DFT results

ωB97M-V//ωB97X-D3(BJ) gives the gas-phase ligand exchange Pt(CH3)2(cod) + TiCl4 → Pt(CH3)(cod)Cl + Ti(CH3)Cl3 (cod: 1,5-cyclooctadiene) (remark: not checked against measurements) a ΔH of reaction at 298 K of 26.0 kJ/mol, a ΔGr at 1 bar and 100 °C of 17.8 kJ/mol, a ΔGr at 1 bar and 200 °C of 15.6 kJ/mol, a ΔGr at 1 bar and 300 °C of 13.4 kJ/mol and a ΔGr at 1 bar and 400 °C of 11.1 kJ/mol. LDA on r²SCAN+rVV10 geometries gives a metal-ferroelectric-metal stack of (001)-oriented P4mm PbZr0.5Ti0.5O3 and V(001) electrodes at zero bias (17 cation planes thick, ending in PbO, ordered alloy, bcc V strained to fit the film, single domain) (remark: the same calculation in HSE06 missed its lab check; the electrode is strained by up to 5.3%; an interface reacted) an EC − EF at the interface that the polarisation points away from of 0.68 eV, an n-type SBH (polarization into the interface) of 0.36 eV, a hole SBH at the interface on the tail side of the polarization vector of 1.66 eV and a p-type Schottky barrier with polarisation pointing towards the interface of 1.98 eV. r²SCAN on HSE06 geometries predicts that Pd on Si's site in 4H-SiC (P63mc) (4H polytype, charge 0, spin 1, on the hexagonal site of Si, about Cs symmetry) (remark: the ground state is unsure) has an integrated spin density summed over all C sites of 1.20 electrons, an integrated spin density summed over all Pd sites of 0.59 electrons and an integrated spin density summed over all Si sites of 0.21 electrons. HISS gives self-trapped holes (a peroxide at charge +2) in amorphous InGaZnO4 (cooled at 270 K/ps) (remark: a learned potential made the glass; not checked against measurements, and a related check on crystals missed) a standard deviation of the (+2/0) charge transition level across sites at the top of the valence band of 0.23 eV and a site-to-site spread (1σ) in the +2/0 transition level above Ev for sites at the top of the valence band of 0.25 eV. r²SCAN+rVV10 predicts that one Ar atom in amorphous MgAl2O4 (at one cell's bottleneck, in a ring of 3 Al, 3 Mg and 6 O atoms, centred 1.5 Å from the nearest atom of the undisturbed glass, closest contact Ar to Mg 2.57 Å, at the transition state) (remark: a learned potential made the glass; bonds of the glass change) has an Ar Bader charge of -0.06 e, a maximum host-atom displacement of 1.13 Å and a host strain energy of 3.24 eV. LAK on r²SCAN geometries predicts that an O atom (bonded to 1 In, 1 Ga and 1 Zn at 1.85 to 2.05 Å) in amorphous multicomponent oxide with In, Ga and Zn cations in a mole ratio of 2:1:3 (undefected host, quenched structure no. 5) (remark: such values missed their lab check; a learned potential made the glass) has a ¹⁷O quadrupolar coupling constant C_Q of 4.51 MHz. r²SCAN+rVV10//rev-vdW-DF2 gives splitting of OCCH2CO* into co-products CH2CO* and CO* on the (100) face of iridium (remark: the same calculation in rev-vdW-DF2 missed its lab check) a forward barrier Ea,fwd, referenced to the adsorbed reactant of 0.65 eV. DD-PBE0 predicts that substitutional N on the O site in amorphous Ga-Zn-O (Ga:Zn = 1:2) (EF = EC, with ½N2 and ½O2 as reference states) (remark: a learned potential made the glass; not checked against measurements, and a related check on crystals missed; a single hole may be bound too weakly) has a std. dev. of formation energy over sites, q = 0 of 0.21 eV. LAK on r²SCAN geometries predicts that an O atom (neighbours Ga at 1.83 Å (which has 4 O), Zn at 1.90 Å (4 O), In at 2.15 Å (5 O); 3.08 Å from the defect) at interstitial H (charge -1; as H on metal; nearest metals Zn at 1.6 Å, Zn at 1.8 Å, Zn at 3.0 Å, Zn at 3.6 Å and Ga at 3.7 Å) in amorphous multicomponent oxide with In, Ga and Zn cations in a mole ratio of 3:1:2 (remark: such values missed their lab check; a learned potential made the glass; usually not the lowest form at this charge; includes a lasting rearrangement of the glass) has a ¹⁷O quadrupolar coupling constant C_Q of 4.95 MHz and a η (EFG) of 0.64. PBEsol on r²SCAN geometries predicts that an La atom inserted into amorphous W64B20N16 (seeded in the largest open-volume sites and relaxed, site-averaged) (remark: not checked against measurements; a learned potential made the glass) has a formation energy in the La-rich limit (bulk La reference) of 0.23 eV. r²SCAN+rVV10 gives a gain peak (mostly the antisymmetric deformation of CH3 bonded to N; the higher in wavenumber of 2 such) in the infrared difference spectrum (after less before, reacting groups only, field normal to the surface, 20 cm-1 line width) of the step SiMe3(NMe2) → SiMe3* + NMe2* on bare β-Si3N4(0001) (1.5 nm² cell) (remark: such values missed their lab check in r2SCAN+rVV10; the product may have lower forms) a harmonic vibrational wavenumber ν̃ of 1511 1/cm. r²SCAN+rVV10//rev-vdW-DF2 predicts that the elementary step MoO(OH)* + H* → MoO* + H2O* on hexagonal MoSi2(10-11) with Si termination (remark: the same calculation in rev-vdW-DF2 missed its lab check; the saddle is only one stage's, and another may be higher; the barrier may be far too high, as the path may not begin at the reactant's lowest pose; DFT didn't follow the whole path) has an Ea relative to separately adsorbed reactants of 2.13 eV. harmonic transition-state theory on optB88-vdW//rev-vdW-DF2 predicts that the reaction MoO(PhEt)* → Mo(PhEt)* + O* on Mo(321) precovered with 13.2 O per nm² (1.67 nm² cell, PhEt: ethylbenzene) (remark: the same calculation in rev-vdW-DF2 missed its lab check on clean surfaces' barriers; the layer has a lower arrangement that the search missed; the barrier may be too high, as the path starts above the reactants' lowest state; may be too fast, as any rise to the separated fragments isn't counted) has a log10(k1/s⁻¹), forward step, T = 200 °C of -6.6, a log10(k1/s⁻¹), forward step, T = 300 °C of -3.1 and a log10(k1/s⁻¹), forward step, T = 400 °C of -0.7. HSE06 on r²SCAN+rVV10 geometries gives 2H-MoTe2:Nb (P63/mmc, [Nb] = 5.4×10²⁰ cm⁻³, 4.17% of Mo sites) (layered bulk, periodic dopants (q = 0), undoped r2SCAN+rVV10 cell, w/o SOC) (remark: not checked against measurements; the sampled k-points may miss some valleys) a Fermi level position below the valence band maximum of the undoped host at the same hole concentration with a jellium background of 0.146 eV. r²SCAN+rVV10 gives polar orthorhombic (Pca21) HfO2 with Si on 6.25% of the cation sites and Sn on 6.25% of the cation sites (stress-free, one quasi-random Hf28Si2Sn2O64 cell) (remark: not checked against measurements; the polar phase is strongly distorted) a lattice constant a of 5.314 Å, a b-axis lattice constant of 4.985 Å and a lattice parameter c of 5.036 Å. r²SCAN+rVV10 with HSE06 band edges predicts that Bi on Cd's site in Mg3CdTe4 (P-43m) (an ordered alloy) (remark: spin-orbit coupling matters here, and is left out; the host's gap may be too narrow) has a (0/+) level relative to the valence band maximum of 1.84 eV, a (0/+) level's depth below the conduction band minimum of 0.91 eV, a (-/0) level relative to the valence band maximum of 2.32 eV and a (-/0) level's depth below the conduction band minimum of 0.43 eV. LAK on r²SCAN geometries gives an O atom (bonded to 2 In and 2 Zn; 3.91 Å from the defect) at interstitial H (charge -1; as H on metal; nearest metals Zn at 1.6 Å, Zn at 1.7 Å, Zn at 3.2 Å, Zn at 3.2 Å and Zn at 3.2 Å) in amorphous In-Zn oxide (In:Zn = 1:2) (remark: such values missed their lab check; a learned potential made the glass; usually not the lowest form at this charge) a ¹⁷O quadrupolar coupling constant C_Q of 1.64 MHz. r2SCAN meta-GGA predicts that Li on Be's site in wurtzite BeO (P63mc) (net spin 1 μB at charge 0 and 0 μB at charge -1) (remark: from an extrapolated curve; such barriers missed their lab check, and real ones can be far lower) has a hole capture barrier Eb (classical, CCD, initial charge state q = -1) of 0.01 eV and an activation barrier for capture of a hole at charge -1, Marcus model of 0.03 eV. GGA-PBEsol gives polar orthorhombic (Pca21) Hf0.5Zr0.5O2 with La on 6.25% of the cation sites and W on 3.12% of the cation sites (stress-free, one quasi-random Zr15Hf14La2WO64 cell) (remark: not checked against measurements) a Hill-averaged bulk modulus of 196 GPa and a VRH shear modulus of 97 GPa. HISS gives vacant Ga site near the interface of pseudomorphic Al0.5Ga0.5N on GaN(0001) (GaN side of interface 2, the N-face (000-1) of GaN facing Al0.5Ga0.5N, 1.6 Å in, 4 N neighbours) (remark: one site in one model; the same calculation in HSE06 missed its lab check) a Hubbard U of the defect level, U_eff, with q = -1 as the middle charge state of 0.47 eV and a Hubbard U of the defect level, U_eff, with q = -2 as the middle charge state of 0.49 eV. r²SCAN with a full core hole predicts that an O atom (neighbours Ga at 1.88 Å (which has 5 O), Ga at 1.92 Å (5 O), Ga at 1.92 Å (5 O)) in amorphous In-Ga oxide (In:Ga = 1:5) (defect-free, quenched sample 7, 1 eV broadening, energy scale calibrated to ZnO's measured peak) (remark: not checked against measurements; a learned potential made the glass) has a σ_peak (O K-edge absorption, 1st of 3 peaks) of 1.21 Mb, a peak absorption cross section at the oxygen K edge (2nd peak out of 3) of 1.09 Mb and a photoabsorption cross-section σ at the 3rd of 3 O K-edge peaks of 0.53 Mb. GGA-PBEsol gives atomic Cl on a single PtSe2 sheet (1T polytype, isolated adatom) (remark: the same calculation in r2SCAN+rVV10 missed its lab check on barriers) an Ea for hopping along the fast-diffusion direction of 0.184 eV. DD-r²SCAN + one-dimensional multiphonon theory with HSE06 coupling gives Fe_i in wurtzite gallium nitride (total magnetic moment 4 μB for q = +2 and 3 μB for q = +1) (remark: other routes probably dominate; depends on where the coupling is taken; such values missed their lab check badly, and real capture can be far faster) a direct non-radiative multiphonon capture cross-section for electrons at 300 K, defect initially in charge state +2 of 1.9e-18 cm². HISS gives an O vacancy near the interface of SiO2 on polar Al0.25Ga0.75N surfaces (Al0.25Ga0.75N(0001) metal face/a-SiO2 interface 1, 1.0 Å into the SiO2) (remark: one site in one model; a metastable level in HSE06; includes a wider rearrangement of the stack; the same calculation in HSE06 missed its lab check) an Et − Ev (+2/+1), Al0.25Ga0.75N of 3.12 eV.